{"formula": "α-cristobalite SiO2(101) surface with 4.9 single silanol groups per nm²", "case": "band of the bend of OH bonded to Hf and Si (one mode per cell) at the reacting site before the step O-HfCl3* + H2Se → O-HfCl2(SeH)* + HCl (earlier: HfCl4 binds at O-H and loses Cl as HCl), A_cell = 1.6 nm²", "xc": "r²SCAN+rVV10", "remark": "not checked against measurements", "infrared intensity (per cell, field normal to the surface) [km/mol]": 110}